Simulation summary

Calculations on Ca5MnCl12 (C2/m, monoclinic) with r2SCAN+U+rVV10 yield a conduction-band mass along the layers of 2.6 m₀, a m_e* (DOS) of 4.8 m₀, a N_C (300 K) of 2.6e+20 cm⁻³, an energy offset of the next same-spin conduction band of 0.00 eV, a separation between E_c↑ and E_c↓ of 0.25 eV and a m*_DOS,h of 20 m₀.
With r2SCAN+rVV10, we obtain for C5H4CdN2O5 (P21/c) a conduction-band mass along the layers of 2.8 m₀, a m_e* (DOS) of 4.6 m₀, a N_C (300 K) of 2.5e+20 cm⁻³, a spacing of the two lowest CBs of 0.00 eV, a hole effective mass of 4.2 m₀ and an intralayer hole effective mass of 15 m₀.
Calculations on YPSe2S2 (P-1, triclinic) with r2SCAN+rVV10 yield a conduction-band mass along the layers of 0.76 m₀, a m_e* (DOS) of 1.5 m₀, a N_C (300 K) of 4.7e+19 cm⁻³, a spacing of the two lowest CBs of 0.44 eV, a hole effective mass of 1.6 m₀ and an intralayer hole effective mass of 1.4 m₀.
Calculations on PbInBr2F (Pmmn, orthorhombic) with r2SCAN+rVV10 yield a conduction-band mass along the layers of 0.44 m₀, a m_e* (DOS) of 0.60 m₀, a N_C (300 K) of 1.2e+19 cm⁻³, a spacing of the two lowest CBs of 0.00 eV, a hole effective mass of 0.74 m₀ and an intralayer hole effective mass of 0.54 m₀.
Calculations on Ta2VSe2S4 (Cm) with r2SCAN+rVV10 yield a conduction-band mass along the layers of 3.0 m₀, a m_e* (DOS) of 8.7 m₀, a N_C (300 K) of 6.5e+20 cm⁻³, an energy offset of the next same-spin conduction band of 0.01 eV, a hole effective mass of 5.1 m₀ and an intralayer hole effective mass of 3.5 m₀.
Calculations on TlPuBr4 (C2/m, monoclinic) with r2SCAN+rVV10 yield a conduction-band mass along the layers of 5.1 m₀, a m_e* (DOS) of 8.2 m₀, a N_C (300 K) of 5.9e+20 cm⁻³, an energy offset of the next same-spin conduction band of 0.24 eV, a separation between E_c↑ and E_c↓ of 1.67 eV and a hole effective mass of 50 m₀.
With r2SCAN+rVV10, we obtain for CaMg(HAsO4)2·2H2O (P-1, triclinic) a conduction-band mass along the layers of 0.51 m₀, a m_e* (DOS) of 0.50 m₀, a N_C (300 K) of 8.8e+18 cm⁻³, a spacing of the two lowest CBs of 1.62 eV, a hole effective mass of 14 m₀ and an intralayer hole effective mass of 17 m₀.
With r2SCAN+U+rVV10, we obtain for V(C4O4)F·2H2O (P21/c) a conduction-band mass along the layers of 27 m₀, a m_e* (DOS) of 14 m₀, a N_C (300 K) of 1.3e+21 cm⁻³, an energy offset of the next same-spin conduction band of 0.00 eV, a hole effective mass of 3.7 m₀ and an intralayer hole effective mass of 2.4 m₀.
Calculations on UH12C8O6 (P-1, triclinic) with r2SCAN+rVV10 yield a conduction-band mass along the layers of 31 m₀, a m_e* (DOS) of 33 m₀, a N_C (300 K) of 4.7e+21 cm⁻³, a spacing of the two lowest CBs of 0.01 eV, a hole effective mass of 1.9 m₀ and an intralayer hole effective mass of 1.3 m₀.
With r2SCAN+rVV10, we obtain for Pd2SnO6 (C2/m, monoclinic) a conduction-band mass along the layers of 1.2 m₀, a m_e* (DOS) of 2.1 m₀, a N_C (300 K) of 7.7e+19 cm⁻³, a spacing of the two lowest CBs of 0.08 eV, a hole effective mass of 2.9 m₀ and an intralayer hole effective mass of 2.2 m₀.
Calculations on ScPaTe4 (C2/m, monoclinic) with r2SCAN+rVV10 yield a conduction-band mass along the layers of 7.0 m₀, a m_e* (DOS) of 14 m₀, a N_C (300 K) of 1.4e+21 cm⁻³, a spacing of the two lowest CBs of 0.03 eV, a hole effective mass of 0.70 m₀ and an intralayer hole effective mass of 0.70 m₀.
Calculations on HgB12H12 (C2/c, monoclinic) with r2SCAN meta-GGA yield a conduction-band mass along the layers of 1.3 m₀, a m_e* (DOS) of 2.0 m₀, a N_C (300 K) of 7.3e+19 cm⁻³, a spacing of the two lowest CBs of 0.00 eV, a hole effective mass of 1.7 m₀ and an intralayer hole effective mass of 1.1 m₀.
With r2SCAN+rVV10, we obtain for SrSAt (C2/m, monoclinic) a conduction-band mass along the layers of 1.4 m₀, a m_e* (DOS) of 2.8 m₀, a N_C (300 K) of 1.2e+20 cm⁻³, a spacing of the two lowest CBs of 0.72 eV, a hole effective mass of 1.1 m₀ and an intralayer hole effective mass of 1.4 m₀.
Calculations on Bi2FeO(SeO3)2Cl3 (P21/m) with r2SCAN+U+rVV10 yield a conduction-band mass along the layers of 41 m₀, a m_e* (DOS) of 18 m₀, a N_C (300 K) of 2e+21 cm⁻³, an energy offset of the next same-spin conduction band of 0.04 eV, a hole effective mass of 2.2 m₀ and an intralayer hole effective mass of 2.6 m₀.
Calculations on PbGe3S4 (Pm, monoclinic) with r2SCAN+rVV10 yield a conduction-band mass along the layers of 1.1 m₀, a m_e* (DOS) of 1.7 m₀, a N_C (300 K) of 5.5e+19 cm⁻³, a spacing of the two lowest CBs of 0.16 eV, a hole effective mass of 0.93 m₀ and an intralayer hole effective mass of 0.70 m₀.
Calculations on C11H9CeN2O7 (P-1, triclinic) with r2SCAN+rVV10 yield a conduction-band mass along the layers of 7.0 m₀, a m_e* (DOS) of 5.9 m₀, a N_C (300 K) of 3.6e+20 cm⁻³, an energy offset of the next same-spin conduction band of 0.00 eV, a separation between E_c↑ and E_c↓ of 0.12 eV and a m*_DOS,h of 20 m₀.
Calculations on Dy(IO3)3·2H2O (P-1) with r2SCAN+rVV10 yield a conduction-band mass along the layers of 2.0 m₀, a m_e* (DOS) of 2.2 m₀, a N_C (300 K) of 8.2e+19 cm⁻³, a spacing of the two lowest CBs of 0.23 eV, a hole effective mass of 6.7 m₀ and an intralayer hole effective mass of 5.5 m₀.
Calculations on Pb2CdO2ICl (Cm, monoclinic) with r2SCAN+rVV10 yield a conduction-band mass along the layers of 0.38 m₀, a m_e* (DOS) of 0.72 m₀, a N_C (300 K) of 1.5e+19 cm⁻³, a spacing of the two lowest CBs of 0.71 eV, a hole effective mass of 1.3 m₀ and an intralayer hole effective mass of 1.1 m₀.
Calculations on SrCI (C2/m, monoclinic) with r2SCAN+rVV10 yield a conduction-band mass along the layers of 0.76 m₀, a m_e* (DOS) of 1.9 m₀, a N_C (300 K) of 6.8e+19 cm⁻³, a spacing of the two lowest CBs of 1.50 eV, a hole effective mass of 1.3 m₀ and an intralayer hole effective mass of 1.1 m₀.
With r2SCAN+rVV10, we obtain for K(NH3)2I (C2/c, monoclinic) a conduction-band mass along the layers of 0.40 m₀, a m_e* (DOS) of 0.39 m₀, a N_C (300 K) of 6.2e+18 cm⁻³, a spacing of the two lowest CBs of 1.77 eV, a hole effective mass of 3.9 m₀ and an intralayer hole effective mass of 10 m₀.
With r2SCAN+rVV10, we obtain for InGaS3 (C2/m, monoclinic) a conduction-band mass along the layers of 0.25 m₀, a m_e* (DOS) of 0.24 m₀, a N_C (300 K) of 2.9e+18 cm⁻³, a spacing of the two lowest CBs of 0.59 eV, a hole effective mass of 1.8 m₀ and an intralayer hole effective mass of 1.5 m₀.
With r2SCAN+U+rVV10, we obtain for KFe2Br8 (C2/m, monoclinic) a conduction-band mass along the layers of 7.8 m₀, a m_e* (DOS) of 8.6 m₀, a N_C (300 K) of 6.4e+20 cm⁻³, an energy offset of the next same-spin conduction band of 1.22 eV, a hole effective mass of 2.9 m₀ and an intralayer hole effective mass of 18 m₀.
Calculations on V2O3(SeO3)2 (P21/c, monoclinic) with r2SCAN+rVV10 yield a conduction-band mass along the layers of 4.6 m₀, a m_e* (DOS) of 5.3 m₀, a N_C (300 K) of 3.1e+20 cm⁻³, a spacing of the two lowest CBs of 0.00 eV, a hole effective mass of 4.1 m₀ and an intralayer hole effective mass of 3.8 m₀.
With r2SCAN+rVV10, we obtain for CdAsCl (P21/m, monoclinic) a conduction-band mass along the layers of 0.23 m₀, a m_e* (DOS) of 0.43 m₀, a N_C (300 K) of 7.1e+18 cm⁻³, a spacing of the two lowest CBs of 1.09 eV, a hole effective mass of 0.66 m₀ and an intralayer hole effective mass of 0.66 m₀.